First-principles data

| Formula | Symmetry | Case | Functional | Result |
|---|---|---|---|---|
| Th3P4-type Th₃As₄ | - | - | r2SCAN+rVV10, for its lowest face | surface energy 1.38 J/m2 |
| monoclinic tridymite (SiO₂) | Cc | S interstitial defect | r2SCAN | volume occupied by a single inserted S atom 37.4 Å3; S-induced change in net cell magnetic moment (one atom added) 0.00 μ_B |
| Mn2RuSi | F-43m | - | r2SCAN | mean atomic volume 12.7 Å³/atom |
| InMoO3 | P21/m | - | r2SCAN+U+rVV10 | largest local moment 1.74 μ_B; saturation magnetisation μ_0M_s 0.00 T |